First-principles data

* hydroxylated α-cristobalite SiO2(101) (single silanols, 4.9 OH/nm²), band of the umbrella of CH3 bonded to N (6 modes per cell) at the reacting site after the step Zn-O-H* + Hf(NMe2)4 → Zn-O-Hf(NMe2)3* + HNMe2 (earlier: ZnMe2 binds at O-H and loses Me as CH4, then H2O replaces the grafted group's Me with OH, releasing CH4), cell area 1.6 nm²: rev-vdW-DF2 (remark: not checked against measurements; the product may have lower forms) surface-normal component of the infrared intensity per cell 3.2 km/mol